{"compound": "underdense amorphous InGaZnO4 of density 4.75 g/cm³", "system": "O atom (bonded to 1 In and 2 Ga at 1.82 to 2.09 Å) (the lower in coupling of 2 such), quenched, defect-free, sample ID 3", "method": "HSE06 on r2SCAN geometries", "remark": "such values missed their lab check; a learned potential made the glass", "C_Q(¹⁷O) [MHz]": 3.97}
{"compound": "free-standing (110) slab of polar orthorhombic (Pca21) HfO2 with 8 cation layers", "system": "c as the polar axis, uptake of 5 H2O per surface in a 36 Å² cell", "method": "r2SCAN on r2SCAN+rVV10 geometries", "remark": "not checked against measurements", "formation energy relative to monoclinic P21/c bulk and gas-phase H2O at 0 K [meV per cation]": -195.0, "relative energy of the parent bulk polymorph, referenced to bulk monoclinic P21/c [meV per cation]": 61.7}
{"compound": "gaseous CrO2Cl(NH2)⁺", "system": "doublet, cation of: amidochlorodioxochromium", "method": "ωB97X-D3(BJ)", "Hirshfeld atomic spin population of chlorine": 0.10, "spin population of the amido fragment from Hirshfeld analysis": 0.91}
{"compound": "polar orthorhombic (Pca21) ZrO2 with Y on 6.25% of the cation sites and Ta on 6.25% of the cation sites", "system": "(001) film at -2% biaxial strain, one quasi-random Zr28Y2Ta2O64 cell, single domain, axis 1 the long one and 3 along the polarization as counted from fluorite", "method": "DFT-LDA", "remark": "not checked against measurements", "C11 [GPa]": 452, "C22 [GPa]": 397, "C33 [GPa]": 403, "C23 [GPa]": 153, "C13 [GPa]": 154, "C12 [GPa]": 210}